compound	system	method	remark	A$_{iso}$(⁷⁵As) [MHz]	axial component T of the As-75 hyperfine tensor (A∥ = a$_{iso}$ + 2T) [MHz]
gallium(III) arsenide	Ga$_\text{As}$–O$_\text{As}$ center, charge 0, spin 1/2, about C1 symmetry, nucleus: As with 4 Ga at 2.44 to 2.60 Å, 3.8 Å from the atom with the most spin	DD-PBE0 on HSE06 geometries	the isotropic part lacks core polarization	39.5	8.57